* beta-gallium sesquioxide (C2/m), Li atom occupying a Ga lattice site adjacent to a Zr atom occupying a Ga lattice site (Li_Ga–Zr_Ga), charge 0, spin 1/2, on the Ga site with 4 O at a mean 1.84 Å and the Ga site with 6 O at a mean 2.00 Å, about C1 symmetry, nucleus: Ga with 6 O at 1.92 to 2.07 Å, 2.0 Å from the atom with the most spin: r²SCAN on HSE06 geometries (remark: the isotropic part lacks core polarization; in a test radical the isotropic part was over 25% off the all-electron value) isotropic ⁶⁹Ga hyperfine coupling a -59.1 MHz, axial ⁶⁹Ga hyperfine coupling b (A∥ = a + 2b) -0.58 MHz
* Ga-Zn-O in the amorphous phase (Ga:Zn at. ratio 2:1), O atom (bonded to 2 Ga and 1 Zn; 2.64 Å from the defect) at an O vacancy (charge +2; the missing O was bonded to 3 Ga and 1 Zn; nearest metals Ga at 2.4 Å, Ga at 2.4 Å, Ga at 2.5 Å, Zn at 2.7 Å and Zn at 3.0 Å): HSE06 on r²SCAN geometries (remark: such values missed their lab check; a learned potential made the glass; includes a lasting rearrangement of the glass) quadrupole coupling C_Q of ¹⁷O 6.41 MHz
* wurtzite gallium mononitride (P6₃mc), In atom occupying a Ga lattice site adjacent to a Mn atom occupying a Ga lattice site (In_Ga–Mn_Ga), charge -1, spin 5/2, about Cs symmetry, nucleus: Ga with 4 N at 1.91 to 1.96 Å, 3.23 Å from the atom with the most spin, mean of 2 alike: r²SCAN on HSE06 geometries quadrupole coupling eQVzz/h of ⁶⁹Ga -11.3 MHz, net spin on the atom (in its Voronoi cell) 0.008 electrons
* short-circuited metal-insulator-metal stack of Ir(110), monoclinic P21/c HfO₂(001) and Ir(110), 8 cation planes thick, clamped to the polar phase's lattice, twofold axis a along the polar phase's long axis, fcc Ir strained to fit the film, abrupt single-domain model, at the wider of its two interfaces: r²SCAN+rVV10 (remark: not checked against measurements) distance from the film's outermost cations to the electrode's first plane 2.64 Å, buckling of the electrode's first plane 0.37 Å, Bader charge of the nearer half of the electrode -0.28 e/nm², mean Bader charge of the film's outermost O -1.17 e, greatest height of the film's O beyond its outermost cations 1.07 Å
* an extra Co atom in amorphous Zr2Al2O7, charge 0, mean over cells: DD-PBE0 on r²SCAN geometries (remark: not checked against measurements; a learned potential made the glass; charge or spin leaves the guest in some cells; a lower path may be missing) barrier to migrate 10 Å from its lowest site 1.90 eV
* ferroelectric orthorhombic hafnium(IV) oxide, F atom occupying an O lattice site adjacent to a Zr atom occupying a Hf lattice site (F_O–Zr_Hf), charge 0, spin 1/2, on the O site with 3 Hf at a mean 2.10 Å, about C1 symmetry, nucleus: Hf with 7 O at 2.04 to 2.26 Å, 3.48 Å from the atom with the most spin: DFT-HSE06 (remark: hardly checked against measurements for such a metal; the electron may be partly the host's own; the isotropic part lacks core polarization) isotropic ¹⁷⁷Hf hyperfine coupling a 8.07 MHz, axial ¹⁷⁷Hf hyperfine coupling b (A∥ = a + 2b) -0.24 MHz
* Ga-Zn-O in the amorphous phase (Ga:Zn at. ratio 1:5), O atom (bonded to 1 Ga and 3 Zn; 2.58 Å from the defect) at an O vacancy holding two H (charge 0; as two H on metals; the missing O was bonded to 4 Zn; nearest metals Zn at 2.0 Å, Zn at 2.1 Å, Zn at 2.4 Å, Zn at 2.8 Å and Zn at 2.9 Å): DFT-r2SCAN (remark: not checked against measurements; a learned potential made the glass; includes a lasting rearrangement of the glass; with the core hole its sign may differ) initial-state O 1s binding-energy shift (relative to its element's mean in the defect-free film) 0.46 eV, initial-state O 1s binding-energy shift (relative to the same atom without the defect) -0.18 eV
* aqueous oxidation of the Si-Si bond of SiH3-SiH3 (a cluster model of silicon) by H2O2 with HCl, 3 extra explicit H2O, preassociated etchant at 1 mol/L, multistep oxidation: PBE0-D3(BJ)/SMD//B3LYP-D4 (remark: this method missed its lab check; the change with temperature is unreliable; the vibrations don't confirm a saddle) log10 of the Eyring rate per bond in s⁻¹ (80 °C, 1 mol/L of preassociated etchant) -8.6
* bixbyite diindium trioxide (Ia3̄), Hf atom occupying an In lattice site adjacent to an O vacancy (Hf_In–V_O), indium site having 6 oxygen neighbours, mean distance 2.19 Å, excess of spin-up over spin-down worth 1 μB at charge +2 and 0 μB at charge +1: DFT-r2SCAN (remark: the pair isn't bound at some charges; such values missed their lab check) relaxation energy (charge +2, from the geometry of charge +1) 0.60 eV, Huang Rhys factor (charge +2, from the geometry of charge +1) 39, effective phonon energy (charge +2, along the +2/+1 configuration coordinate) 11 meV, effective phonon energy (charge +1, along the +2/+1 configuration coordinate) 13 meV
* a-InGaZnO₄ with OH coverage of 6.9 nm⁻², surface Ga atom (bonded to 4 O, and to O of the adsorbate; 1.1 Å below the adsorbate-free surface's top heavy atom) beside the adsorbed product of the step O-TiCl3* + H2O → O-TiCl2(OH)* + HCl (earlier: TiCl4 binds at O-H and loses Cl as HCl), surface coverage 0.86 nm⁻²: PBEsol ΔSCF on r²SCAN+rVV10 geometries (remark: its lab check passed, but had no case like this; one small patch, and a learned potential made the glass; the surface is metastable, as it has a lower form; the product may have lower forms) core-level Ga 2p3/2 binding-energy shift (relative to the substrate's own line) 0.40 eV
* ZnF₂ (101) surface, top Zn atom (originally bonded to 5 F), lateral cell area of 1.32 nm²: r²SCAN+rVV10 Bader charge of the Zn atom 1.52 e, length of the Zn atom's shortest bond to the surface 1.92 Å
* SF₆ precursor or reactant on an unpassivated β-Si₃N₄(0001) surface, coverage 0.67 per nm², reacted: split into SF2 (on N) and 4 × F (on Si), 4 S-F bonds opened: RPBE-D3//r²SCAN+rVV10 (remark: not checked against measurements; the surface is metastable, as it has a lower form; other products may be lower) reactive adsorption energy from the gas (negative if exothermic) -12.23 eV
* In-Ga-O in the amorphous phase (In:Ga at. ratio 1:5), O atom (bonded to 1 In and 2 Ga; 3.26 Å from the defect) at interstitial H (charge -1; as a hydroxyl; nearest metals Ga at 2.6 Å, In at 2.7 Å, Ga at 2.8 Å, Ga at 2.9 Å and Ga at 3.2 Å): HSE06 on r²SCAN geometries (remark: such values missed their lab check; a learned potential made the glass; metals trap two of the electrons, and in HSE06 such forms are almost never as stable as charge +1; includes a lasting rearrangement of the glass) quadrupole coupling C_Q of ¹⁷O 3.56 MHz
* H-terminated Si(110) (one H per surface Si atom), etch step Cl2(g) → Cl (held as an anion, near the surface but with no covalent bond to it) + Cl (on the site's neighbour Si), with the surface's Si-Si parted, and Si-H formed (the first reaction of Cl2 near the Si-Si chain bond of (*Si)(*SiH)2SiH), periodic slab with a lateral area of 1.25 nm²: r²SCAN+rVV10 (remark: not checked against measurements) adsorption energy before reaction (negative if bound) -0.20 eV
* Ta2C (P-3m1), Nb on Ta's site: PBEsol on r²SCAN geometries (remark: not checked against measurements) solution energy (against bulk Nb and bulk Ta) 0.17 eV
* In-Zn-O in the amorphous phase (In:Zn at. ratio 1:1), Zn atom (bonded to 4 O at 1.91 to 2.16 Å), non-defective cell, melt-quench realization 7: LAK on r²SCAN geometries (remark: such values missed their lab check; a learned potential made the glass) quadrupole coupling C_Q of ⁶⁷Zn 25.2 MHz
* HfZrO4 (Pc), Ta on Hf's site, polar orthorhombic phase, Hf and Zr in alternate (001) planes, charge -2, spin 1/2, about C1 symmetry: PBEsol on HSE06 geometries (remark: this charge is never the stable one) net spin on all the Hf atoms 0.12 electrons, net spin on all the O atoms 0.28 electrons, net spin on all the Ta atoms 0.49 electrons, net spin on all the Zr atoms 0.10 electrons
* a-Al₂O₃ on a-In₃GaZn₂O₈, O atom (bonded to 2 Al at 1.77 to 1.87 Å and 1 In at 2.16 Å; 2.4 Å from the defect's centre; 0.6 Å into the amorphous Al2O3 from the interface) at an O vacancy (charge 0; 0.4 Å into the amorphous Al2O3 from the interface) in a stack: r²SCAN ΔSCF on HSE06 geometries (remark: atoms' shifts narrowly missed their lab check; one small model of the interface) core-level O 1s binding-energy shift (relative to the mean line inside the amorphous Al2O3 without the defect) -0.09 eV
* a-Zn₂SiO₄, reaction Zn-O + H2 → Zn-H + H-O of one molecule with one Zn-O bond, one reaction site selected for a low transition state, bond length 3.36 Å, 3 O on the attacked Zn, 1 Si and 2 Zn on the leaving O, angles to that bond at O of 65°, 113° and 139°: r²SCAN on r²SCAN+rVV10 geometries (remark: barely checked against measurements; a learned potential made the glass; other bonds change too; probably about 0.2 eV too low, to judge by coupled cluster on molecules; the search is unsure in glasses with a metal; reducing the cations instead may be far more favourable; the attacked bond doesn't fully break; a higher saddle may lie on the way; counted from a lower form of the glass) transition-state energy (relative to the free gas and the empty glass) 0.12 eV
* hydroxylated m-ZrO₂(1̄11) slab with 4.5 bridge-bonded OH per nm² of surface, C atom (in C7H12NZr; bonded to H, 2 C and Zr; one of 5 alike) of the adsorbed product of the step O-Zr(C5H5)(NMe2)2* → O-ZrH(C5H5)(NMe2)* + MeN=CH2 (earlier: ZrCp(NMe2)3 binds at O-H and loses NMe2 as HNMe2), surface coverage 0.75 nm⁻²: r²SCAN ΔSCF on r²SCAN+rVV10 geometries (remark: its lab check passed, but had no case like this; the product may have lower forms) core-level C 1s binding energy (from the vacuum level of the adsorbate-free surface, calibrated to one measured line) 289.25 eV
* diamond-cubic germanium, C substitutional adjacent to a H interstitial (C_Ge–Hᵢ), q = 0, S = 1/2, nearly C_3v, lattice parameters fixed at experimental values: PBEsol on HSE06 geometries net spin on all the C atoms 0.05 electrons, net spin on all the Ge atoms 0.84 electrons, net spin on all the H atoms 0.11 electrons
* the reaction cyclo[C(CHO)CHCHCHCH]* + O* → cyclo[C(CO)CHCHCHCH]* + OH* on Ir(100): rev-vdW-DF2 (remark: not checked against measurements) reaction energy (each species adsorbed separately) -0.21 eV
* [Zr(OH)₄(H₂O)₂](aq) + C₅H₉NO₂ ⇌ [Zr(C₅H₈NO₂)(OH)₃(H₂O)](aq) + 2 H₂O, ligand, in any protonation state: L-prolinate: ωB97M-V/C-PCM//B3LYP-D4 with no outer waters (remark: not checked against measurements, and ωB97M-V/SMD's mean absolute error on binding constants is 9.3 log units) log10 of the equilibrium constant at 25 °C 6.8
* CH₂CH₂OH on MeCp-covered Rh(111) (MeCp coverage 1.9 nm⁻²), simulation cell of 1.57 nm² in the surface plane: r²SCAN+rVV10//rev-vdW-DF2 (remark: the same calculation in rev-vdW-DF2 missed its lab check on clean surfaces; the slab's lower magnetic state isn't used; the clean surface's cell may differ in width) change in adsorption energy from the clean surface (positive if weaker) 0.18 eV
* bare Ta(110) surface, ordered monolayer of the amine C6H7N (R-NH2 → RNH2*, R = phenyl), coverage 5.21 molecules nm⁻², 2 per surface cell: rev-vdW-DF2 (remark: not checked against measurements; not every molecule is bonded to the surface) reaction energy per molecule (from the uncoated surface and the gas, negative if favourable) -0.80 eV, reaction energy per area (from the uncoated surface and the gas, negative if favourable) -4.2 eV/nm²
* dibismuth triselenide (Bi₂Se₃) (R3̄m), cleavage fracture on (0001) planes, tetradymite structure, cleaved between atomic planes 2.80 Å apart, Se-terminated on both sides: r²SCAN+rVV10 longitudinal elastic stiffness along the plane's normal 36 GPa
* Mo((CH₃)₃CN)2(N(CH₃)₂)2* dissociating to Mo((CH₃)₃CN)2(N(CH₃)₂)* + N(CH₃)₂* on Mo(110) with θ(Zn) = 14.3 nm⁻², simulation cell of 1.75 nm² in the surface plane: r²SCAN+rVV10//rev-vdW-DF2 (remark: the same calculation in rev-vdW-DF2 missed its lab check on clean surfaces' barriers; DFT didn't follow the whole path) activation barrier from the adsorbed reactant 0.79 eV, energy of the transition state relative to the gas-phase reactant -0.95 eV
* amorphous In-Ga-Zn oxide (In:Ga:Zn = 10:1:1), O atom (bonded to 3 In and 1 Zn at 1.89 to 2.25 Å), defect-free, quenched sample 6: LAK on r²SCAN geometries (remark: such values missed their lab check; a learned potential made the glass) quadrupole coupling C_Q of ¹⁷O -1.27 MHz
* bare TiN(100), S atom (in FS; bonded to F, and to 2 Ti of the surface) of reacted SF4 (split into FS (on Ti) and 3 × F (on Ti)), coverage 0.86 per nm²: r²SCAN+rVV10 (remark: other products may be lower) bond length S-F 1.66 Å, shortest bond length S-Ti (to the surface) 2.46 Å, longest bond length S-Ti (to the surface) 2.57 Å, height above the adsorbate-free surface's top heavy atom 1.9 Å
* In-Zn-O in the amorphous phase (In:Zn at. ratio 1:3), In atom (bonded to 6 O at 2.09 to 2.37 Å), non-defective cell, melt-quench realization 6: r²SCAN with semicore states (remark: such values missed their lab check, which had only other elements; a learned potential made the glass; the sign means little, as η is near 1) quadrupole coupling C_Q of ¹¹⁵In 255 MHz
* aqueous Si–N bond cleavage in Si(NHSiH₃)(NH₂)₂-NHSiH₃ (Si3N4 cluster model) by H2O with the assistance of NH₃, 1 M etchant, 3 more waters treated explicitly, associative channel: ωB97M-V/SMD//B3LYP-D4 (remark: this method missed its lab check) electronic energy of the reactant complex relative to the separated reactants -38.0 kJ/mol, electronic energy of the first transition state relative to the separated reactants (Si-O forms and H transfer) 2.6 kJ/mol, electronic energy of the first intermediate relative to the separated reactants (adduct) -14.3 kJ/mol, electronic energy of the second transition state relative to the separated reactants (2 H transfers) -6.2 kJ/mol, electronic energy of the second intermediate relative to the separated reactants (adduct) -75.2 kJ/mol, electronic energy of the third transition state relative to the separated reactants (2 H transfers) -10.2 kJ/mol
* carborundum (SiC) (F4̄3m), substitutional N on the Si site at the C-core 90° Shockley partial, Burgers vector 1/6⟨112⟩, line along ⟨110⟩, glide plane (111), core structure: glide set, with the double-period reconstruction, one defect per 12.3 Å of line: DFT-r2SCAN (remark: this method missed its lab check in Si) binding energy to the dislocation (positive if they attract, Fermi level 0.52 eV above the valence band) 3.42 eV, binding energy to the dislocation (positive if they attract, Fermi level 1.72 eV above the valence band) 3.82 eV